Computed values

Q: What does r2SCAN give for the Ag-doped Σ11(332)[11̄0] symmetric tilt grain boundary in bcc Mo (substituting for Mo, 4.3 solute atoms per nm²)?
A: The smallest distance between an silver atom and any molybdenum atom is 2.62 angstrom, the Bader-analysis charge state of the silver solute (negative = electrons gained) is -0.74 e and the Δδ_n (normal expansion, relative to clean GB) is 0.07 angstrom.